DFT results

1. Rh2P [Fm-3m], r2SCAN structure: HSE06 + Boltzmann transport with a constant relaxation time (remark: the same calculation in r2SCAN missed its lab check on Hall coefficients for a constant mean free path) ordinary weak-field Hall coefficient at 295 K (negative if electron-like) 1.99 ×10⁻¹⁰ m³/C